First-principles data

| Compound | Symmetry | Method | Cell volume per atom [A^3/atom] |
|---|---|---|---|
| rhombohedral Ag3TeSe3Br | R3m | DFT-PBEsol | 27.3 |